## shorted parallel-plate capacitor made of (0001)-oriented WZ Al0.67Sc0.33N and (111)-oriented, titanium-terminated TiN electrodes, 8 cation planes thick, ordered alloy with zigzag chains of the rarer cation, rock-salt TiN strained to fit the film, single domain, with 1/3 N added for each outermost cation at its top interface, at the bottom electrode
r2SCAN+rVV10 results
remark: this method missed its lab check; the electrode is strained by up to 5.6%; an interface reacted; carriers spilled into the film in r2SCAN+rVV10, so barriers and fields reflect a pinned band edge, not the interface; includes any change in the interface's bonding
change in the electron barrier on polarization switching (pointing away from the electrode minus toward it): -1.15 eV
change in the electron barrier on polarization switching (pointing away from the electrode minus toward it, scaled to a thick film): -1.03 eV
effective screening length: -0.043 Å

## wurtzite AlN (0001) film sandwiched between short-circuited NiO2-terminated LaNiO3(001) electrodes, 8 cation planes thick, cubic perovskite LaNiO3 strained to fit the film, single domain
spin-polarized r2SCAN+rVV10 on geometries relaxed without spin results
remark: the same calculation in r2SCAN+rVV10 missed its lab check; an electrode reconstructed; an interface reacted; sensitive to spin; includes any change in the interface's bonding
change in the electron barrier on polarization switching (pointing away from the electrode minus toward it): 0.15 eV

## short-circuited Mo(110)/Hf0.5Zr0.5O2(001)/Mo(110) capacitor with a polar Pca2_1 film, 8 cation planes thick, ordered alloy, bcc Mo strained to fit the film, abrupt single-domain model, polarization counted from cubic fluorite, with La in place of all the outermost cations and 1/2 O removed for each outermost cation at its top interface, at the bottom electrode
PBEsol with a finer k-mesh on r2SCAN+rVV10 geometries results
remark: the same calculation in r2SCAN+rVV10 missed its lab check; includes any change in the interface's bonding
change in the electron barrier on polarization switching (pointing away from the electrode minus toward it): 0.14 eV

## short-circuited Pt(111)/HfO2(001)/Pt(111) capacitor with a polar Pca2_1 film, thickness 8 cation planes, fcc-Pt strained in plane to the ferroelectric, atomically sharp interfaces, monodomain, polarization with respect to the cubic fluorite phase
RPBE on r2SCAN+rVV10 geometries results
remark: the same calculation in r2SCAN+rVV10 missed its lab check; the electrode is strained by up to 6.2%; an electrode reconstructed; includes any change in the interface's bonding
change in the electron barrier on polarization switching (pointing away from the electrode minus toward it): -0.24 eV

## short-circuited V(110)/ZrO2(001)/V(110) capacitor with a polar Pca2_1 film, 8 cation layers in the film, V (bcc, Im-3m) strained to the film's in-plane lattice, sharp-interface monodomain model, P defined with respect to cubic fluorite
LDA on r2SCAN+rVV10 geometries results
remark: the same calculation in r2SCAN+rVV10 missed its lab check; a band edge is near the Fermi level in r2SCAN+rVV10, so carriers may spill into the film; includes any change in the interface's bonding
change in the electron barrier on polarization switching (pointing away from the electrode minus toward it): 0.47 eV

## wurtzite AlN (0001) film sandwiched between short-circuited MoO2-terminated SrMoO3(001) electrodes, 8 cation planes thick, cubic perovskite SrMoO3 strained to fit the film, single domain
TASK on r2SCAN+rVV10 geometries results
remark: the same calculation in r2SCAN+rVV10 missed its lab check; an electrode reconstructed; an interface reacted; sensitive to spin; includes any change in the interface's bonding
change in the electron barrier on polarization switching (pointing away from the electrode minus toward it): 1.47 eV

## short-circuited Ta(110)/ZrO2(001)/Ta(110) capacitor with a polar Pca2_1 film, 8 cation layers in the film, Ta (bcc, Im-3m) strained to the film's in-plane lattice, sharp-interface monodomain model, P defined with respect to cubic fluorite
TASK on r2SCAN+rVV10 geometries results
remark: the same calculation in r2SCAN+rVV10 missed its lab check; includes any change in the interface's bonding
change in the electron barrier on polarization switching (pointing away from the electrode minus toward it): -0.27 eV

## tetragonal-phase (P4mm) BaTiO3(001) with SrO-terminated SrRuO3(001) top and bottom contacts shorted together, 17 cation planes thick, ending in TiO2, cubic perovskite SrRuO3 strained to fit the film, abrupt single-domain model, with Hf in place of all the outermost cations at its top interface, at the bottom electrode
TASK on r2SCAN+rVV10 geometries results
remark: the same calculation in r2SCAN+rVV10 missed its lab check; includes any change in the interface's bonding
change in the electron barrier on polarization switching (pointing away from the electrode minus toward it): 0.89 eV

## short-circuited W(110)/Hf0.5Zr0.5O2(001)/W(110) capacitor with a polar Pca2_1 film, 8 cation planes thick, ordered alloy, bcc W strained to fit the film, abrupt single-domain model, polarization counted from cubic fluorite, with Ta in place of all the outermost cations and 1/2 O added for each outermost cation at its top interface, at the top electrode
PBEsol with a finer k-mesh on r2SCAN+rVV10 geometries results
remark: the same calculation in r2SCAN+rVV10 missed its lab check; includes any change in the interface's bonding
change in the electron barrier on polarization switching (pointing away from the electrode minus toward it): 0.69 eV

## polar o-phase (Pca21) Hf0.5Zr0.5O2 (001) layer between two grounded Rh (001) contacts, 8-cation-layer film, cation-ordered, fcc Rh electrodes strained to the film's lattice, monodomain, sharp interfaces, polarization referenced to the cubic fluorite phase
RPBE on r2SCAN+rVV10 geometries results
remark: the same calculation in r2SCAN+rVV10 missed its lab check; the electrode is strained by up to 6.2%; an electrode reconstructed; includes any change in the interface's bonding
change in the electron barrier on polarization switching (pointing away from the electrode minus toward it): -0.37 eV

## shorted parallel-plate capacitor made of (0001)-oriented WZ AlN and (111)-oriented, nitrogen-terminated TiN electrodes, single-domain slab with 8 cation planes, TiN in the NaCl structure strained to fit it, atomically abrupt interfaces
PBEsol on r2SCAN+rVV10 geometries results
remark: the same calculation in r2SCAN+rVV10 missed its lab check; an electrode reconstructed; sensitive to the k-mesh; includes any change in the interface's bonding
change in the electron barrier on polarization switching (pointing away from the electrode minus toward it): -0.37 eV

## shorted parallel-plate capacitor made of (0001)-oriented WZ Al0.75Sc0.25N and (111)-oriented, tantalum-terminated TaN electrodes, idealized single-domain stack with sharp interfaces, film of 8 cation planes with minority cations ordered in zigzag chains, its in-plane lattice imposed on TaN (NaCl prototype)
PBEsol with a finer k-mesh on r2SCAN+rVV10 geometries results
remark: the same calculation in r2SCAN+rVV10 missed its lab check; an electrode reconstructed; includes any change in the interface's bonding
change in the electron barrier on polarization switching (pointing away from the electrode minus toward it): -0.20 eV

## tetragonal P4mm PbTiO3(001) slab between two Ir-terminated IrAl(001) contacts held at the same potential, 16 cation planes thick, ending in TiO2 below and PbO above, CsCl-type IrAl strained to fit the film, abrupt single-domain model, at the bottom electrode
LDA on r2SCAN+rVV10 geometries results
remark: the same calculation in r2SCAN+rVV10 missed its lab check; the electrode is strained by up to 8.3%; carriers spilled into the film in r2SCAN+rVV10, so barriers and fields reflect a pinned band edge, not the interface; includes any change in the interface's bonding
change in the electron barrier on polarization switching (pointing away from the electrode minus toward it): 0.81 eV

## short-circuited Pt(001)/BaTiO3(001)/Pt(001) capacitor with a tetragonal P4mm film, 25 cation planes thick, ending in TiO2, fcc Pt strained to fit the film, abrupt single-domain model
PBEsol on r2SCAN+rVV10 geometries results
remark: the same calculation in r2SCAN+rVV10 missed its lab check; carriers spilled into the film in r2SCAN+rVV10, so barriers and fields reflect a pinned band edge, not the interface; includes any change in the interface's bonding
change in the electron barrier on polarization switching (pointing away from the electrode minus toward it): 0.50 eV

## ferroelectric orthorhombic (Pca2_1) Hf0.5Zr0.5O2(001) sandwiched between CoSi2(110) electrodes under short-circuit conditions, film: 8 cation layers of ordered alloy, electrodes: fluorite-type CoSi2 strained to film, model: abrupt and single-domain, polarization reference: cubic fluorite
r2SCAN+rVV10 results
remark: this method missed its lab check; includes any change in the interface's bonding
change in the electron barrier on polarization switching (pointing away from the electrode minus toward it): -0.10 eV
change in the electron barrier on polarization switching (pointing away from the electrode minus toward it, scaled to a thick film): -0.10 eV
effective screening length: -0.008 Å

## a shorted capacitor of polar (Pca21) HfO2 (001) between W(110) electrodes, 6 cation planes thick, bcc W strained to fit the film, abrupt single-domain model, polarization counted from cubic fluorite
LDA on r2SCAN+rVV10 geometries results
remark: the same calculation in r2SCAN+rVV10 missed its lab check; the film is so thin that its interfaces distort its middle; includes any change in the interface's bonding
change in the electron barrier on polarization switching (pointing away from the electrode minus toward it): -0.23 eV

## short-circuited Pt(001)/PbTiO3(001)/Pt(001) capacitor with a tetragonal P4mm film, 9 cation planes thick, ending in PbO, fcc Pt strained to fit the film, abrupt single-domain model
TASK on r2SCAN+rVV10 geometries results
remark: the same calculation in r2SCAN+rVV10 missed its lab check; the film is so thin that its interfaces distort its middle; includes any change in the interface's bonding
change in the electron barrier on polarization switching (pointing away from the electrode minus toward it): 0.35 eV

## MoN/o-Hf0.5Zr0.5O2/MoN stack in short circuit ((001)-oriented Pca2_1 film, Mo-terminated (0001) electrodes), 8 cation layers thick, ordered alloy, NiAs-type MoN strained to match the film, abrupt interfaces, single domain, polarization relative to cubic fluorite
spin-polarized r2SCAN+rVV10 on geometries relaxed without spin results
remark: the same calculation in r2SCAN+rVV10 missed its lab check; the electrode is strained by up to 8.1%; includes any change in the interface's bonding
change in the electron barrier on polarization switching (pointing away from the electrode minus toward it): -0.67 eV

## wurtzite-phase Al0.75Sc0.25N(0001) layer between two tungsten (110) contacts held at the same potential, film thickness: 8 cation planes, alloy order: zigzag minority-cation chains, electrodes: bcc W strained to the film, interfaces: abrupt, single domain
PBEsol on r2SCAN+rVV10 geometries results
remark: the same calculation in r2SCAN+rVV10 missed its lab check; the electrode is strained by up to 6.7%; includes any change in the interface's bonding
change in the electron barrier on polarization switching (pointing away from the electrode minus toward it): -0.83 eV

## short-circuited Ru(0001)/Hf0.5Zr0.5O2(111)/Ru(0001) capacitor with a polar Pca2_1 film, 6 cation planes thick, ordered alloy, hcp Ru strained to fit the film, abrupt single-domain model, polarization counted from cubic fluorite, with 1/4 O removed for each outermost cation at its top interface, at the bottom electrode
LDA on r2SCAN+rVV10 geometries results
remark: the same calculation in r2SCAN+rVV10 missed its lab check; includes any change in the interface's bonding
change in the electron barrier on polarization switching (pointing away from the electrode minus toward it): -0.21 eV

## a shorted capacitor of polar (Pca21) ZrO2 (001) between C-ended TaC(111) electrodes, 8 cation planes thick, rock-salt TaC strained to fit the film, abrupt single-domain model, polarization counted from cubic fluorite
TASK on r2SCAN+rVV10 geometries results
remark: the same calculation in r2SCAN+rVV10 missed its lab check; an electrode reconstructed; includes any change in the interface's bonding
change in the electron barrier on polarization switching (pointing away from the electrode minus toward it): -0.03 eV

## short-circuited Cu(111)/Hf0.5Zr0.5O2(001)/Cu(111) capacitor with a polar Pca2_1 film, 8-cation-layer film, cation-ordered, fcc Cu electrodes strained to the film's lattice, monodomain, sharp interfaces, polarization referenced to the cubic fluorite phase
r2SCAN+rVV10 results
remark: this method missed its lab check; includes any change in the interface's bonding
change in the electron barrier on polarization switching (pointing away from the electrode minus toward it): -0.47 eV
change in the electron barrier on polarization switching (pointing away from the electrode minus toward it, scaled to a thick film): -0.40 eV
effective screening length: -0.033 Å

## wurtzite-phase ZnO(0001) layer between two palladium (111) contacts held at the same potential, t_FE = 8 cation layers, Pd (FCC) strained to match the FE, single domain, abrupt metal/FE interfaces
spin-polarized r2SCAN+rVV10 on geometries relaxed without spin results
remark: the same calculation in r2SCAN+rVV10 missed its lab check; sensitive to spin; a band edge is near the Fermi level in r2SCAN+rVV10, so carriers may spill into the film; includes any change in the interface's bonding
change in the electron barrier on polarization switching (pointing away from the electrode minus toward it): -0.05 eV

## a shorted capacitor of wurtzite Al0.67Sc0.33N (0001) between Al(111) electrodes, 8 cation planes thick, ordered alloy with zigzag chains of the rarer cation, fcc Al strained to fit the film, abrupt single-domain model, with 1/3 N removed and 1/3 O added for each outermost cation at its top interface, at the top electrode
RPBE on r2SCAN+rVV10 geometries results
remark: the same calculation in r2SCAN+rVV10 missed its lab check; an electrode reconstructed; includes any change in the interface's bonding
change in the electron barrier on polarization switching (pointing away from the electrode minus toward it): 0.39 eV

## a shorted capacitor of tetragonal (P4mm) KNbO3 (001) between TiC(001) electrodes, 17 cation planes thick, ending in NbO2, rock-salt TiC strained to fit the film, abrupt single-domain model
PBEsol with a finer k-mesh on r2SCAN+rVV10 geometries results
remark: the same calculation in r2SCAN+rVV10 missed its lab check; the electrode is strained by up to 8.1%; sensitive to the k-mesh; carriers spilled into the film in r2SCAN+rVV10, so barriers and fields reflect a pinned band edge, not the interface; includes any change in the interface's bonding
change in the electron barrier on polarization switching (pointing away from the electrode minus toward it): 0.34 eV

## wurtzite GaN(0001) capacitor with shorted MoSi2(110) electrodes, 8 cation planes thick, tetragonal MoSi2 strained to fit the film, single domain
PBEsol with a finer k-mesh on r2SCAN+rVV10 geometries results
remark: the same calculation in r2SCAN+rVV10 missed its lab check; the electrode is strained by up to 5.8%; an electrode reconstructed; an interface reacted; includes any change in the interface's bonding
change in the electron barrier on polarization switching (pointing away from the electrode minus toward it): -0.56 eV

## shorted parallel-plate capacitor made of (0001)-oriented WZ GaN and (101)-oriented, oxygen-terminated RuO2 electrodes, 8 cation layers, rutile RuO2 strained to match the film, single-domain state
LDA on r2SCAN+rVV10 geometries results
remark: the same calculation in r2SCAN+rVV10 missed its lab check; the electrode is strained by up to 5.2%; an electrode reconstructed; an interface reacted; includes any change in the interface's bonding
change in the electron barrier on polarization switching (pointing away from the electrode minus toward it): 0.72 eV

## wurtzite GaN(0001) sandwiched between short-circuited Co(0001) electrodes, 8 cation planes thick, hcp Co strained to fit the film, abrupt single-domain model
PBEsol with a finer k-mesh on r2SCAN+rVV10 geometries results
remark: the same calculation in r2SCAN+rVV10 missed its lab check; an electrode reconstructed; includes any change in the interface's bonding
change in the electron barrier on polarization switching (pointing away from the electrode minus toward it): -0.44 eV

## t-PbTiO3(001) (space group P4mm) between TiN(001) electrodes in short circuit, 16 cation planes thick, ending in TiO2 below and PbO above, rock-salt TiN strained to fit the film, abrupt single-domain model, at the top electrode
PBEsol with a finer k-mesh on r2SCAN+rVV10 geometries results
remark: the same calculation in r2SCAN+rVV10 missed its lab check; the electrode is strained by up to 8.1%; sensitive to the k-mesh; carriers spilled into the film in r2SCAN+rVV10, so barriers and fields reflect a pinned band edge, not the interface; includes any change in the interface's bonding
change in the electron barrier on polarization switching (pointing away from the electrode minus toward it): 0.21 eV

## short-circuited Pd(001)/PbTiO3(001)/Pd(001) capacitor with a tetragonal P4mm film, 17 cation planes thick, ending in TiO2, fcc Pd strained to fit the film, abrupt single-domain model
PBEsol on r2SCAN+rVV10 geometries results
remark: the same calculation in r2SCAN+rVV10 missed its lab check; carriers spilled into the film in r2SCAN+rVV10, so barriers and fields reflect a pinned band edge, not the interface; includes any change in the interface's bonding
change in the electron barrier on polarization switching (pointing away from the electrode minus toward it): 1.00 eV

## TiN/o-Hf0.5Zr0.5O2/TiN stack in short circuit ((001)-oriented Pca2_1 film, Ti-terminated (111) electrodes), single-domain ordered-alloy slab with 8 cation planes, rock-salt-structured TiN strained to match it, abrupt contacts, P = 0 for cubic fluorite
PBEsol on r2SCAN+rVV10 geometries results
remark: the same calculation in r2SCAN+rVV10 missed its lab check; includes any change in the interface's bonding
change in the electron barrier on polarization switching (pointing away from the electrode minus toward it): 0.27 eV

## a shorted capacitor of tetragonal (P4mm) BaTiO3 (001) between Ir-ended IrAl(001) electrodes, 17 cation planes thick, ending in BaO, CsCl-type IrAl strained to fit the film, abrupt single-domain model
TASK on r2SCAN+rVV10 geometries results
remark: the same calculation in r2SCAN+rVV10 missed its lab check; the electrode is strained by up to 6.2%; carriers spilled into the film in r2SCAN+rVV10, so barriers and fields reflect a pinned band edge, not the interface; includes any change in the interface's bonding
change in the electron barrier on polarization switching (pointing away from the electrode minus toward it): -1.07 eV